rev-vdW-DF2//r²SCAN+rVV10 run on (100) silicon with a 2×1 dimer reconstruction and every dimer atom singly F-terminated, etch step (*Si)2CF2 + HF(g) → (*Si)CHF2 + *SiF (HF breaking the C-Si back bond; once the site has reacted with 1 F2; C in place of the reacting Si atom), simulation cell of 1.18 nm² (remark: not checked against measurements) finished: initial-state adsorption energy E_ad (negative for binding) = -0.26 eV, energy of reaction (infinitely separated reactants to product) = -1.03 eV
ωB97M-V//r²SCAN+rVV10 run on α-cristobalite SiO2(101) with 4.9 Cl per nm², etch step (*O)3SiCl + H2O(g) → (*O)3Si(OH) + HCl(g) (H2O replacing Cl), 1.63 nm² cell (remark: not checked against measurements) finished: binding energy of the reactant on the surface before reaction (negative if bound) = -0.29 eV, ΔE_rxn (separated reactants → separated products) = -0.18 eV, ΔE_rxn (separated reactants → adsorbed products, before desorption) = -0.43 eV, ΔE_des of the gaseous product = 0.24 eV